With PBEsol, we obtain for MoCo3Ni4 (I4/mmm) an elastic constant C13 of 192.7 GPa, an elastic constant C33 of 338.6 GPa, an elastic constant C44 of 154.7 GPa, a largest spin moment on one atom of 1.720 μB, a Poisson's ratio (Hill average) of 0.299 and a longitudinal speed of sound in a polycrystal of 6.429 km/s. With HSE06, we obtain for K$_2$CuAgHf$_2$S$_6$ (Amm2) (remark: doubtful: the cell and its end members may not have kept one structure) an energy of mixing from KCuHfS3 and KAgHfS3 in the Cmcm structure of 2.649 meV/atom.